Relaxed structures from a DFT study of Ir(C2H4)2Cp adsorbed on Ir(211) precovered with 4.4 CO per nm²

They can include metastable forms and reference structures, such as a clean host or a free molecule. Learned potentials proposed many of the starting structures, and made any amorphous part.

A slab (C17H13Ir121O8), relaxed in rev-vdW-DF2 with the first 60 atoms held:
159
Lattice="13.643 0 0 -2.7286 13.3674 0 0 0 30" pbc="T T F"
Ir 6.822 0 6
Ir -0.273 1.337 6
Ir 6.276 2.674 6
Ir -0.819 4.01 6
Ir 5.73 5.347 6
Ir -1.364 6.684 6
Ir 5.184 8.02 6
Ir -1.91 9.357 6
Ir 4.639 10.694 6
Ir -2.456 12.031 6
Ir 2.183 0.446 6.788
Ir 8.732 1.782 6.788
Ir 1.637 3.119 6.788
Ir 8.186 4.456 6.788
Ir 1.091 5.792 6.788
Ir 7.64 7.129 6.788
Ir 0.546 8.466 6.788
Ir 7.094 9.803 6.788
Ir 0 11.139 6.788
Ir 6.549 12.476 6.788
Ir 11.187 0.891 7.575
Ir 4.093 2.228 7.575
Ir 10.642 3.565 7.575
Ir 3.547 4.901 7.575
Ir 10.096 6.238 7.575
Ir 3.002 7.575 7.575
Ir 9.55 8.912 7.575
Ir 2.456 10.248 7.575
Ir 9.004 11.585 7.575
Ir 1.91 12.922 7.575
Ir 0 0 8.363
Ir 6.549 1.337 8.363
Ir -0.546 2.674 8.363
Ir 6.003 4.01 8.363
Ir -1.091 5.347 8.363
Ir 5.457 6.684 8.363
Ir -1.637 8.02 8.363
Ir 4.912 9.357 8.363
Ir -2.183 10.694 8.363
Ir 4.366 12.031 8.363
Ir 9.004 0.446 9.151
Ir 1.91 1.782 9.151
Ir 8.459 3.119 9.151
Ir 1.364 4.456 9.151
Ir 7.913 5.792 9.151
Ir 0.819 7.129 9.151
Ir 7.367 8.466 9.151
Ir 0.273 9.803 9.151
Ir 6.822 11.139 9.151
Ir -0.273 12.476 9.151
Ir 4.366 0.891 9.938
Ir 10.914 2.228 9.938
Ir 3.82 3.565 9.938
Ir 10.369 4.901 9.938
Ir 3.274 6.238 9.938
Ir 9.823 7.575 9.938
Ir 2.729 8.912 9.938
Ir 9.277 10.248 9.938
Ir 2.183 11.585 9.938
Ir 8.732 12.922 9.938
Ir 13.344 1.332 10.718
Ir 6.252 2.667 10.708
Ir 12.802 3.992 10.703
Ir 5.703 5.348 10.711
Ir 12.252 6.68 10.696
Ir 5.155 8.02 10.719
Ir 11.709 9.352 10.707
Ir 4.616 10.688 10.723
Ir 11.166 12.028 10.714
Ir 4.067 13.356 10.716
Ir 2.165 0.443 11.463
Ir 8.71 1.766 11.466
Ir 1.621 3.129 11.495
Ir 8.159 4.446 11.455
Ir 1.069 5.78 11.48
Ir 7.62 7.135 11.464
Ir 0.526 8.452 11.48
Ir 7.073 9.811 11.488
Ir -0.02 11.131 11.462
Ir 6.533 12.458 11.484
Ir 11.195 0.893 12.327
Ir 4.102 2.229 12.288
Ir 10.643 3.543 12.292
Ir 3.533 4.904 12.296
Ir 10.116 6.224 12.306
Ir 2.989 7.573 12.303
Ir 9.562 8.918 12.296
Ir 2.461 10.247 12.305
Ir 8.995 11.587 12.298
Ir 1.91 12.917 12.301
Ir 12.544 5.341 13
Ir 6.548 1.33 13.113
Ir -0.535 2.663 13.109
Ir 6.015 4.017 13.065
Ir 5.477 6.694 13.107
Ir -1.633 8.036 13.07
Ir 4.901 9.335 13.085
Ir -2.181 10.697 13.12
Ir 4.349 12.044 13.08
Ir -2.723 13.357 13.116
Ir 8.411 3.099 13.747
Ir 8.971 0.453 13.779
Ir 1.865 1.744 13.751
Ir 7.898 5.817 13.77
Ir 0.774 7.085 13.811
Ir 7.37 8.428 13.787
Ir 0.226 9.787 13.777
Ir -0.322 12.453 13.778
Ir 1.329 4.407 14.002
Ir 6.719 11.12 13.995
Ir 4.238 0.861 14.622
Ir 10.87 2.241 14.591
Ir 3.937 3.597 14.637
Ir 3.297 6.249 14.593
Ir 9.855 7.544 14.562
Ir 2.608 8.887 14.618
Ir 9.22 10.223 14.596
Ir 2.139 11.576 14.587
Ir 8.704 12.915 14.595
Ir 10.183 4.882 14.655
Ir -0.853 5.165 15.508
C 6.12 10.997 15.738
C 5.201 3.612 15.988
C 1.455 3.743 16.053
H 11.5 8.828 16.141
H 1.013 2.738 16.154
C 11.203 7.77 16.202
H 2.541 3.652 16.337
C 3.861 0.945 16.436
C 3.807 6.282 16.376
H -0.303 7.563 16.391
C 9.197 10.032 16.44
C 2.524 11.744 16.401
C 8.9 12.99 16.434
C 10.028 2.473 16.536
C 9.345 3.786 16.498
C -1.205 6.952 16.547
C 2.365 8.825 16.456
H 8.265 3.898 16.596
C 11.437 2.739 16.698
C 0.743 4.776 16.848
C 10.288 4.804 16.817
O 5.779 10.921 16.839
H 9.51 1.57 16.865
O 5.976 3.64 16.851
C 11.638 4.197 16.997
H 1.313 5.708 16.97
H 10.43 7.671 16.989
H 12.151 2.013 17.078
H 10.006 5.745 17.285
O 4.188 6.312 17.471
O 2.811 11.854 17.517
O 3.582 1.015 17.559
H -1.234 6.671 17.616
O 2.161 8.765 17.595
O 9.174 9.907 17.593
O 9.035 13.053 17.587
H 0.397 4.415 17.827
H 12.096 4.371 17.982

A slab (C17H13Ir121O8), relaxed in rev-vdW-DF2 with the first 60 atoms held:
159
Lattice="13.643 0 0 -2.7286 13.3674 0 0 0 30" pbc="T T F"
Ir 6.822 0 6
Ir -0.273 1.337 6
Ir 6.276 2.674 6
Ir -0.819 4.01 6
Ir 5.73 5.347 6
Ir -1.364 6.684 6
Ir 5.184 8.02 6
Ir -1.91 9.357 6
Ir 4.639 10.694 6
Ir -2.456 12.031 6
Ir 2.183 0.446 6.788
Ir 8.732 1.782 6.788
Ir 1.637 3.119 6.788
Ir 8.186 4.456 6.788
Ir 1.091 5.792 6.788
Ir 7.64 7.129 6.788
Ir 0.546 8.466 6.788
Ir 7.094 9.803 6.788
Ir 0 11.139 6.788
Ir 6.549 12.476 6.788
Ir 11.187 0.891 7.575
Ir 4.093 2.228 7.575
Ir 10.642 3.565 7.575
Ir 3.547 4.901 7.575
Ir 10.096 6.238 7.575
Ir 3.002 7.575 7.575
Ir 9.55 8.912 7.575
Ir 2.456 10.248 7.575
Ir 9.004 11.585 7.575
Ir 1.91 12.922 7.575
Ir 0 0 8.363
Ir 6.549 1.337 8.363
Ir -0.546 2.674 8.363
Ir 6.003 4.01 8.363
Ir -1.091 5.347 8.363
Ir 5.457 6.684 8.363
Ir -1.637 8.02 8.363
Ir 4.912 9.357 8.363
Ir -2.183 10.694 8.363
Ir 4.366 12.031 8.363
Ir 9.004 0.446 9.151
Ir 1.91 1.782 9.151
Ir 8.459 3.119 9.151
Ir 1.364 4.456 9.151
Ir 7.913 5.792 9.151
Ir 0.819 7.129 9.151
Ir 7.367 8.466 9.151
Ir 0.273 9.803 9.151
Ir 6.822 11.139 9.151
Ir -0.273 12.476 9.151
Ir 4.366 0.891 9.938
Ir 10.914 2.228 9.938
Ir 3.82 3.565 9.938
Ir 10.369 4.901 9.938
Ir 3.274 6.238 9.938
Ir 9.823 7.575 9.938
Ir 2.729 8.912 9.938
Ir 9.277 10.248 9.938
Ir 2.183 11.585 9.938
Ir 8.732 12.922 9.938
Ir 13.347 1.331 10.72
Ir 6.255 2.669 10.699
Ir 12.805 3.99 10.704
Ir 5.706 5.348 10.708
Ir 12.252 6.683 10.699
Ir 5.155 8.019 10.72
Ir 11.712 9.354 10.708
Ir 4.613 10.687 10.721
Ir 11.17 12.029 10.719
Ir 4.081 13.36 10.702
Ir 2.164 0.428 11.479
Ir 8.707 1.77 11.47
Ir 1.617 3.13 11.493
Ir 8.16 4.447 11.452
Ir 1.068 5.783 11.476
Ir 7.619 7.134 11.465
Ir 0.527 8.46 11.488
Ir 7.071 9.811 11.489
Ir -0.022 11.145 11.492
Ir 6.532 12.458 11.486
Ir 11.194 0.896 12.33
Ir 4.101 2.231 12.258
Ir 10.646 3.546 12.295
Ir 3.539 4.912 12.281
Ir 10.109 6.227 12.309
Ir 2.99 7.572 12.31
Ir 9.562 8.919 12.299
Ir 2.452 10.254 12.314
Ir 8.987 11.584 12.298
Ir 1.913 12.906 12.267
Ir 12.543 5.343 13.005
Ir 13.635 0.009 13.088
Ir 6.552 1.331 13.097
Ir -0.534 2.667 13.109
Ir 6 4.022 13.098
Ir 5.473 6.689 13.109
Ir -1.635 8.031 13.072
Ir 4.9 9.336 13.083
Ir 11.444 10.68 13.089
Ir 4.345 12.042 13.077
Ir 8.403 3.104 13.747
Ir 8.967 0.455 13.776
Ir 1.893 1.76 13.756
Ir 7.888 5.812 13.771
Ir 0.779 7.092 13.815
Ir 7.366 8.428 13.785
Ir 0.238 9.77 13.783
Ir 1.312 4.427 14.022
Ir 6.712 11.12 13.998
Ir -0.364 12.448 14.009
Ir 4.328 0.92 14.545
Ir 10.867 2.244 14.593
Ir 3.806 3.526 14.556
Ir 3.309 6.245 14.592
Ir 9.847 7.545 14.565
Ir 2.648 8.891 14.609
Ir 9.211 10.224 14.6
Ir 2.174 11.59 14.594
Ir 8.701 12.915 14.596
Ir 10.174 4.883 14.66
Ir -0.864 5.184 15.517
C 6.091 11.011 15.734
C 4.959 2.341 15.814
C -0.95 12.324 15.753
C 1.473 3.802 16.072
H 1.05 2.791 16.19
C 11.185 7.779 16.211
H 11.475 8.839 16.154
C 3.954 6.05 16.323
H 2.568 3.727 16.352
H -0.32 7.583 16.4
C 9.188 10.048 16.445
C 2.469 12.105 16.361
C 8.878 12.997 16.436
C 10.018 2.472 16.536
C 9.328 3.781 16.5
C 2.669 8.936 16.467
H 8.245 3.884 16.593
C -1.22 6.969 16.558
C 11.427 2.745 16.698
O 5.63 2.499 16.774
C 10.268 4.804 16.82
O 5.725 10.947 16.828
O -1.316 12.242 16.848
H 9.503 1.567 16.866
C 0.75 4.836 16.857
C 11.623 4.204 16.998
H 1.307 5.778 16.962
H 10.409 7.674 16.994
H 12.143 2.021 17.079
H 9.981 5.742 17.289
O 4.412 5.982 17.388
O 2.701 12.368 17.466
H -1.249 6.687 17.626
O 2.674 8.949 17.626
O 9.166 9.93 17.599
O 9 13.065 17.59
H 0.409 4.484 17.843
H 12.081 4.378 17.983

A slab (C17H13Ir121O8), relaxed in rev-vdW-DF2 with the first 60 atoms held:
159
Lattice="13.643 0 0 -2.7286 13.3674 0 0 0 30" pbc="T T F"
Ir 6.822 0 6
Ir -0.273 1.337 6
Ir 6.276 2.674 6
Ir -0.819 4.01 6
Ir 5.73 5.347 6
Ir -1.364 6.684 6
Ir 5.184 8.02 6
Ir -1.91 9.357 6
Ir 4.639 10.694 6
Ir -2.456 12.031 6
Ir 2.183 0.446 6.788
Ir 8.732 1.782 6.788
Ir 1.637 3.119 6.788
Ir 8.186 4.456 6.788
Ir 1.091 5.792 6.788
Ir 7.64 7.129 6.788
Ir 0.546 8.466 6.788
Ir 7.094 9.803 6.788
Ir 0 11.139 6.788
Ir 6.549 12.476 6.788
Ir 11.187 0.891 7.575
Ir 4.093 2.228 7.575
Ir 10.642 3.565 7.575
Ir 3.547 4.901 7.575
Ir 10.096 6.238 7.575
Ir 3.002 7.575 7.575
Ir 9.55 8.912 7.575
Ir 2.456 10.248 7.575
Ir 9.004 11.585 7.575
Ir 1.91 12.922 7.575
Ir 0 0 8.363
Ir 6.549 1.337 8.363
Ir -0.546 2.674 8.363
Ir 6.003 4.01 8.363
Ir -1.091 5.347 8.363
Ir 5.457 6.684 8.363
Ir -1.637 8.02 8.363
Ir 4.912 9.357 8.363
Ir -2.183 10.694 8.363
Ir 4.366 12.031 8.363
Ir 9.004 0.446 9.151
Ir 1.91 1.782 9.151
Ir 8.459 3.119 9.151
Ir 1.364 4.456 9.151
Ir 7.913 5.792 9.151
Ir 0.819 7.129 9.151
Ir 7.367 8.466 9.151
Ir 0.273 9.803 9.151
Ir 6.822 11.139 9.151
Ir -0.273 12.476 9.151
Ir 4.366 0.891 9.938
Ir 10.914 2.228 9.938
Ir 3.82 3.565 9.938
Ir 10.369 4.901 9.938
Ir 3.274 6.238 9.938
Ir 9.823 7.575 9.938
Ir 2.729 8.912 9.938
Ir 9.277 10.248 9.938
Ir 2.183 11.585 9.938
Ir 8.732 12.922 9.938
Ir 13.343 1.336 10.7
Ir 6.252 2.665 10.714
Ir 12.811 4.008 10.694
Ir 5.705 5.341 10.714
Ir 12.252 6.678 10.711
Ir 5.159 8.013 10.704
Ir 11.704 9.352 10.72
Ir 4.611 10.693 10.71
Ir 11.159 12.023 10.714
Ir 4.068 13.363 10.713
Ir 2.162 0.439 11.455
Ir 8.709 1.794 11.481
Ir 1.606 3.11 11.466
Ir 8.165 4.441 11.474
Ir 1.063 5.802 11.488
Ir 7.593 7.117 11.477
Ir 0.524 8.445 11.487
Ir 7.043 9.798 11.481
Ir -0.044 11.132 11.479
Ir 6.528 12.481 11.462
Ir 11.192 0.917 12.292
Ir 4.101 2.221 12.3
Ir 10.625 3.572 12.289
Ir 3.556 4.868 12.256
Ir 10.095 6.24 12.268
Ir 3.001 7.57 12.25
Ir 9.556 8.9 12.287
Ir 2.463 10.27 12.271
Ir 9.005 11.611 12.268
Ir 1.918 12.931 12.306
Ir 0.013 0.018 13.104
Ir 6.547 1.312 13.08
Ir 13.092 2.669 13.062
Ir 6.003 4.003 13.07
Ir 12.537 5.343 13.097
Ir 12.001 8.021 13.11
Ir 4.371 12.044 13.095
Ir 5.511 6.674 13.247
Ir 4.954 9.387 13.243
Ir -2.146 10.715 13.258
Ir 9.001 0.444 13.786
Ir 1.865 1.778 13.777
Ir 1.332 4.437 13.774
Ir 7.933 5.769 13.764
Ir 7.39 8.483 13.783
Ir 0.264 9.808 13.756
Ir 6.814 11.186 13.79
Ir -0.293 12.509 13.783
Ir 8.381 3.069 14.013
Ir 0.711 7.134 14.039
Ir 3.195 6.214 14.482
Ir 2.69 8.863 14.532
Ir 9.2 10.261 14.506
Ir 4.311 0.888 14.59
Ir 10.941 2.295 14.572
Ir 3.726 3.55 14.607
Ir 10.293 4.903 14.594
Ir 9.751 7.572 14.608
Ir 2.098 11.57 14.606
Ir 8.684 12.936 14.602
C 5.052 6.443 15.232
C 4.485 9.397 15.265
C 11.046 10.548 15.262
Ir -1.25 6.149 15.589
C 7.741 2.879 15.728
H 0.295 3.999 15.66
C 0.804 7.904 16.056
C 12.111 2.979 16.204
H 0.144 8.768 16.227
C -0.628 4.195 16.265
O 5.593 6.442 16.285
H 1.878 8.264 16.306
O 5.03 9.601 16.291
O -2.038 10.577 16.306
C 4.473 0.919 16.446
H 12.754 2.102 16.412
C 3.626 3.81 16.441
C 2.08 11.288 16.441
C 9.048 6.695 16.498
C 8.778 12.984 16.452
H 7.961 6.757 16.583
C 9.783 5.407 16.678
O 7.355 2.771 16.815
C 0.416 6.712 16.849
C 9.948 7.785 16.756
H 1.185 5.927 16.854
H 11.333 3.018 16.993
H 9.236 4.566 17.115
H 9.637 8.776 17.086
C 11.232 7.215 17.197
H -0.273 4.314 17.303
C 11.09 5.793 17.289
O 4.588 0.94 17.598
O 3.544 3.981 17.585
O 2.06 11.09 17.583
O 8.859 13.027 17.609
H 11.921 7.815 17.79
H 0.073 6.918 17.875
H 11.578 5.181 18.048

A slab (C17H13Ir121O8), relaxed in rev-vdW-DF2 with the first 60 atoms held:
159
Lattice="13.643 0 0 -2.7286 13.3674 0 0 0 30" pbc="T T F"
Ir 6.822 0 6
Ir -0.273 1.337 6
Ir 6.276 2.674 6
Ir -0.819 4.01 6
Ir 5.73 5.347 6
Ir -1.364 6.684 6
Ir 5.184 8.02 6
Ir -1.91 9.357 6
Ir 4.639 10.694 6
Ir -2.456 12.031 6
Ir 2.183 0.446 6.788
Ir 8.732 1.782 6.788
Ir 1.637 3.119 6.788
Ir 8.186 4.456 6.788
Ir 1.091 5.792 6.788
Ir 7.64 7.129 6.788
Ir 0.546 8.466 6.788
Ir 7.094 9.803 6.788
Ir 0 11.139 6.788
Ir 6.549 12.476 6.788
Ir 11.187 0.891 7.575
Ir 4.093 2.228 7.575
Ir 10.642 3.565 7.575
Ir 3.547 4.901 7.575
Ir 10.096 6.238 7.575
Ir 3.002 7.575 7.575
Ir 9.55 8.912 7.575
Ir 2.456 10.248 7.575
Ir 9.004 11.585 7.575
Ir 1.91 12.922 7.575
Ir 0 0 8.363
Ir 6.549 1.337 8.363
Ir -0.546 2.674 8.363
Ir 6.003 4.01 8.363
Ir -1.091 5.347 8.363
Ir 5.457 6.684 8.363
Ir -1.637 8.02 8.363
Ir 4.912 9.357 8.363
Ir -2.183 10.694 8.363
Ir 4.366 12.031 8.363
Ir 9.004 0.446 9.151
Ir 1.91 1.782 9.151
Ir 8.459 3.119 9.151
Ir 1.364 4.456 9.151
Ir 7.913 5.792 9.151
Ir 0.819 7.129 9.151
Ir 7.367 8.466 9.151
Ir 0.273 9.803 9.151
Ir 6.822 11.139 9.151
Ir -0.273 12.476 9.151
Ir 4.366 0.891 9.938
Ir 10.914 2.228 9.938
Ir 3.82 3.565 9.938
Ir 10.369 4.901 9.938
Ir 3.274 6.238 9.938
Ir 9.823 7.575 9.938
Ir 2.729 8.912 9.938
Ir 9.277 10.248 9.938
Ir 2.183 11.585 9.938
Ir 8.732 12.922 9.938
Ir 13.345 1.334 10.712
Ir 6.252 2.664 10.71
Ir 12.803 3.996 10.702
Ir 5.703 5.349 10.711
Ir 12.252 6.681 10.696
Ir 5.156 8.019 10.719
Ir 11.709 9.35 10.703
Ir 4.614 10.686 10.722
Ir 11.17 12.029 10.706
Ir 4.065 13.356 10.716
Ir 2.137 0.438 11.487
Ir 8.709 1.77 11.461
Ir 1.621 3.128 11.49
Ir 8.158 4.449 11.455
Ir 1.069 5.778 11.481
Ir 7.62 7.136 11.465
Ir 0.523 8.452 11.478
Ir 7.074 9.816 11.495
Ir -0.022 11.133 11.46
Ir 6.53 12.455 11.483
Ir 11.191 0.904 12.296
Ir 4.102 2.231 12.282
Ir 10.642 3.559 12.287
Ir 3.533 4.907 12.295
Ir 10.115 6.22 12.312
Ir 2.987 7.571 12.301
Ir 9.563 8.911 12.298
Ir 2.46 10.245 12.301
Ir 9.005 11.579 12.255
Ir 1.911 12.916 12.299
Ir 12.542 5.346 13.009
Ir 6.542 1.333 13.107
Ir -0.536 2.679 13.104
Ir 6.018 4.018 13.067
Ir 5.478 6.696 13.107
Ir -1.634 8.034 13.073
Ir 4.893 9.332 13.079
Ir -2.175 10.691 13.111
Ir 4.354 12.039 13.075
Ir 0.031 0.001 13.271
Ir 8.407 3.095 13.743
Ir 8.966 0.444 13.779
Ir 1.901 1.789 13.76
Ir 7.896 5.819 13.774
Ir 0.776 7.09 13.808
Ir 7.369 8.433 13.793
Ir 0.231 9.783 13.777
Ir -0.282 12.431 13.785
Ir 1.329 4.412 14.023
Ir 6.701 11.111 14.033
Ir 8.639 12.894 14.507
Ir 4.255 0.863 14.622
Ir 10.852 2.219 14.575
Ir 3.938 3.6 14.635
Ir 3.301 6.253 14.592
Ir 9.84 7.545 14.562
Ir 2.612 8.886 14.62
Ir 9.233 10.235 14.588
Ir 2.16 11.571 14.588
Ir 10.18 4.868 14.663
C 13.171 0.009 15.259
Ir -0.865 5.104 15.518
C 6.135 10.963 15.78
C 5.201 3.609 15.989
C 1.461 3.772 16.086
H 1.036 2.763 16.204
C 11.179 7.74 16.205
H 11.488 8.795 16.159
O 0.043 0.192 16.31
C 3.864 0.94 16.434
H 2.554 3.702 16.352
C 3.823 6.293 16.371
H -0.332 7.506 16.402
C 9.362 10.343 16.433
C 2.554 11.751 16.4
C 9.978 2.423 16.51
C 9.344 3.763 16.494
C -1.24 6.902 16.549
C 2.366 8.828 16.457
H 8.271 3.914 16.608
C 11.397 2.623 16.679
H 9.424 1.532 16.811
C 10.33 4.734 16.832
O 5.974 3.63 16.855
C 0.744 4.808 16.869
O 5.794 10.861 16.88
H 12.073 1.85 17.046
C 11.656 4.072 16.995
H 1.296 5.752 16.968
H 10.393 7.645 16.983
H 10.089 5.677 17.317
O 4.211 6.327 17.464
O 2.844 11.867 17.514
O 3.585 1.006 17.557
H -1.276 6.614 17.615
O 2.16 8.77 17.596
O 9.467 10.397 17.588
H 0.406 4.461 17.857
H 12.131 4.218 17.976

A slab (C17H13Ir121O8), relaxed in rev-vdW-DF2 with the first 60 atoms held:
159
Lattice="13.643 0 0 -2.7286 13.3674 0 0 0 30" pbc="T T F"
Ir 6.822 0 6
Ir -0.273 1.337 6
Ir 6.276 2.674 6
Ir -0.819 4.01 6
Ir 5.73 5.347 6
Ir -1.364 6.684 6
Ir 5.184 8.02 6
Ir -1.91 9.357 6
Ir 4.639 10.694 6
Ir -2.456 12.031 6
Ir 2.183 0.446 6.788
Ir 8.732 1.782 6.788
Ir 1.637 3.119 6.788
Ir 8.186 4.456 6.788
Ir 1.091 5.792 6.788
Ir 7.64 7.129 6.788
Ir 0.546 8.466 6.788
Ir 7.094 9.803 6.788
Ir 0 11.139 6.788
Ir 6.549 12.476 6.788
Ir 11.187 0.891 7.575
Ir 4.093 2.228 7.575
Ir 10.642 3.565 7.575
Ir 3.547 4.901 7.575
Ir 10.096 6.238 7.575
Ir 3.002 7.575 7.575
Ir 9.55 8.912 7.575
Ir 2.456 10.248 7.575
Ir 9.004 11.585 7.575
Ir 1.91 12.922 7.575
Ir 0 0 8.363
Ir 6.549 1.337 8.363
Ir -0.546 2.674 8.363
Ir 6.003 4.01 8.363
Ir -1.091 5.347 8.363
Ir 5.457 6.684 8.363
Ir -1.637 8.02 8.363
Ir 4.912 9.357 8.363
Ir -2.183 10.694 8.363
Ir 4.366 12.031 8.363
Ir 9.004 0.446 9.151
Ir 1.91 1.782 9.151
Ir 8.459 3.119 9.151
Ir 1.364 4.456 9.151
Ir 7.913 5.792 9.151
Ir 0.819 7.129 9.151
Ir 7.367 8.466 9.151
Ir 0.273 9.803 9.151
Ir 6.822 11.139 9.151
Ir -0.273 12.476 9.151
Ir 4.366 0.891 9.938
Ir 10.914 2.228 9.938
Ir 3.82 3.565 9.938
Ir 10.369 4.901 9.938
Ir 3.274 6.238 9.938
Ir 9.823 7.575 9.938
Ir 2.729 8.912 9.938
Ir 9.277 10.248 9.938
Ir 2.183 11.585 9.938
Ir 8.732 12.922 9.938
Ir 13.348 1.334 10.715
Ir 6.257 2.672 10.704
Ir 12.795 4.009 10.723
Ir 5.703 5.344 10.711
Ir 12.249 6.676 10.723
Ir 5.152 8.014 10.723
Ir 11.711 9.35 10.712
Ir 4.61 10.687 10.713
Ir 11.163 12.029 10.709
Ir 4.067 13.364 10.707
Ir 2.152 0.452 11.485
Ir 8.701 1.783 11.47
Ir 1.614 3.11 11.488
Ir 8.161 4.453 11.471
Ir 1.069 5.786 11.47
Ir 7.618 7.12 11.467
Ir 0.525 8.457 11.469
Ir 7.069 9.788 11.459
Ir -0.028 11.133 11.465
Ir 6.517 12.475 11.46
Ir 11.195 0.908 12.272
Ir 4.082 2.23 12.268
Ir 10.65 3.567 12.32
Ir 3.555 4.911 12.287
Ir 10.102 6.238 12.32
Ir 3.001 7.575 12.318
Ir 9.572 8.906 12.278
Ir 2.469 10.24 12.28
Ir 9.006 11.583 12.265
Ir 1.911 12.929 12.264
Ir 0 -0.001 13.1
Ir 6.553 1.338 13.092
Ir -0.548 2.681 13.097
Ir 6.006 4.014 13.097
Ir -1.087 5.351 13.126
Ir 5.459 6.683 13.117
Ir -1.633 8.018 13.115
Ir 4.916 9.357 13.12
Ir -2.173 10.684 13.11
Ir 4.369 12.026 13.109
Ir 8.966 0.429 13.774
Ir 8.411 3.117 13.78
Ir 1.341 4.459 13.786
Ir 7.867 5.787 13.785
Ir 0.777 7.121 13.787
Ir 7.332 8.463 13.781
Ir 0.242 9.806 13.786
Ir 6.771 11.126 13.765
Ir -0.316 12.458 13.765
Ir 1.841 1.762 13.916
Ir 3.78 3.512 14.545
Ir 9.178 10.275 14.547
Ir 2.08 11.618 14.54
Ir 8.647 12.863 14.54
Ir 10.822 2.186 14.597
Ir 10.292 4.889 14.604
Ir 3.216 6.222 14.602
Ir 9.752 7.585 14.593
Ir 2.661 8.912 14.594
Ir 4.405 0.893 14.656
H 0.021 1.366 15.813
C 4.92 2.484 15.861
C 9.555 11.706 15.945
C 1.072 1.61 16.027
C 2.454 12.916 16.025
C 10.74 1.753 16.397
C 3.445 5.985 16.427
C 9.908 8.072 16.385
C 2.763 9.251 16.422
C 10.422 4.922 16.456
H -0.979 12.898 16.644
H 0.835 3.792 16.661
C 1.816 0.606 16.813
O 5.563 2.689 16.831
C 1.325 2.834 16.838
O 10.058 11.817 17.012
O 2.859 12.931 17.136
O 10.624 1.516 17.53
O 10.048 8.314 17.511
O 10.53 4.944 17.611
O 3.578 5.868 17.576
O 2.842 9.421 17.566
C 2.769 1.241 17.659
C 2.463 2.651 17.669
H 3.603 0.768 18.171
H 3.013 3.422 18.204
H 12.536 3.406 18.311
Ir 0.832 1.494 18.616
H -1.593 12.166 18.935
C -0.531 3.079 19.179
H 11.896 1.317 19.483
C -2.008 12.931 19.594
H 0.026 3.868 19.69
C 12.748 1.894 19.846
H 10.635 12.707 19.965
H 2.674 0.285 20.241
C 1.592 0.412 20.321
H 12.99 1.762 20.903
H 1.269 0.881 21.251
